First-principles data

## B4 Ni4 Sc1 (space group P42/nmc)
r²SCAN results
permittivity at 633 nm (ε1): -1.5
permittivity at 633 nm (ε2): 23